First-principles data

optB86b-vdW predicts that InAl16Sb15O48 (space group R3) has an E_f of -2.30 eV per atom. DFT-r2SCAN predicts that monoclinic AgGa₁₆Sn₇O₃₂ (space group Cm, #8) has an E_f of -1.77 eV per atom. DFT-r2SCAN predicts that tetragonal Ba₂InO₃Cl (space group P4/nmm, #129) has an E_f of -2.59 eV per atom. r²SCAN+rVV10 predicts that delafossite CuGaO2 (space group R-3m) has an E_f of -1.54 eV per atom. DFT-r2SCAN gives Heusler Rh₂CuSn an E_f of -0.37 eV per atom. r²SCAN+rVV10 gives orthorhombic LaIn₅ (space group Cmmm, #65) an E_f of -0.37 eV per atom. DFT-r2SCAN gives monoclinic NaSr₂ (space group C2/m, #12) an E_f of 0.02 eV per atom. DFT-r2SCAN gives triclinic Li₃Ga(BO₃)₂ (space group P1̄, #2) an E_f of -2.43 eV per atom. DFT-r2SCAN gives orthorhombic Er₃Cu₄Si₄ (space group Immm, #71) an E_f of -0.69 eV per atom. r²SCAN+rVV10 gives orthorhombic Sn₂SiS₆ (space group Ibam, #72) an E_f of -0.50 eV per atom. DFT-r2SCAN gives tetragonal BaNi₂Ge₂ (space group I4/mmm, #139) an E_f of -0.49 eV per atom. DFT-r2SCAN predicts that triclinic Li₂Mg₂Ag₅ (space group P1̄, #2) has an E_f of -0.15 eV per atom. DFT-r2SCAN gives Nd2O3 (space group Ia-3) an E_f of -3.64 eV per atom. Experiment gives Nd2O3 (P-3m1) a formation enthalpy of -435 kcal/mol, or -3.77 eV/atom (298 K). r²SCAN+D4 predicts that Ta3SiTe6 (space group Pnma) has an E_f of -0.45 eV per atom. r²SCAN+rVV10 gives rhombohedral CdAlSbS (space group R3m, #160) an E_f of -0.56 eV per atom. DFT-HSE06 gives orthorhombic BaO₃ (space group Aea2, #41) an E_f of -1.35 eV per atom.